tetragonal B1 Ca1 Pt3 (P4mm, #99); DFT (r2SCAN); heat of formation: -0.78 eV/atom
monoclinic Bi2 Ni3 S2 (C2/m, #12); DFT-PBE; heat of formation: -0.30 eV/atom
trigonal C5 N4 Si8 (P31m, #157); DFT-PBE; heat of formation: -0.50 eV/atom
skutterudite CoAs<sub>3</sub> (Im-3, #204); r²SCAN+rVV10; heat of formation: -0.30 eV/atom